With RPBE//rev-vdW-DF2, we obtain for the reaction CH2C(O)CHC(C)O* + O* → CHC(O)CHC(C)O* + OH* on the Mo(111) surface (remark: not checked against measurements) a reaction energy (each species adsorbed separately) of 0.56 eV. Calculations on adsorbed N(CH3)3 on Al-terminated Al3Ta(110) with detailed balance with unit sticking on rev-vdW-DF2 (remark: this method missed its lab check on binding energies) yield a log10 of the desorption rate constant in s⁻¹ (200 °C) of 6.2, a log10 of the desorption rate constant in s⁻¹ (300 °C) of 7.9 and a log10 of the desorption rate constant in s⁻¹ (400 °C) of 9.1. Calculations on a vacancy of Se in free-standing monolayer 2H-WSe2 with HSE06 hybrid DFT yield a most stable charge with Fermi level in mid gap of 0.00 e, a highest stable charge of 0.00 e and a lowest stable charge of -1 e. With TASK on r2SCAN geometries, we obtain for Ga-doped Si (Fd-3m, 3.12 at.% substitutional Ga, 1.5×10²¹ cm⁻³) (neutral dopants in a periodic supercell, undoped r2SCAN lattice parameters, without SOC) (remark: not checked against measurements) a shift of the valence band edge on doping (aligned at the host's cores) of 0.233 eV, a spectral weight kept by the valence band edge of 93 %, a share of the valence band edge on Ga of 8.0 %, a shift of the conduction band edge on doping (aligned at the host's cores) of 0.125 eV, a spectral weight kept by the conduction band edge of 98 % and a share of the conduction band edge on Ga of 3.0 %.